{"compound": "clean (100) surface of NbN", "system": "recoil ejection of N from the surface, outermost N atom with 5 N-Nb bonds to the surface, 7.93 eV recoil along the outward surface normal, 0.78 nm² cell, 0 K, single trajectory", "method": "r2SCAN molecular dynamics", "F_restoring on N at t = 5.23 fs [eV/Å]": 2.68, "F_restoring on N at t = 10.97 fs [eV/Å]": 4.43, "F_restoring on N at t = 16.76 fs [eV/Å]": 4.73, "F_restoring on N at t = 26.43 fs [eV/Å]": 2.27, "F_restoring on N at t = 40.92 fs [eV/Å]": 0.72, "F_restoring on N at t = 57.76 fs [eV/Å]": 0.29}
{"compound": "Sn(HO2)3(OH)3²⁻ (aq)", "system": "octahedral, singlet, ligand bound by 3 O, protonated at O ×3; ligand, in any protonation state: peroxide", "method": "ωB97M-V/SMD//B3LYP-D4 with 12 explicit outer waters", "total IAO charge of the explicit outer hydration shell [e]": -0.59}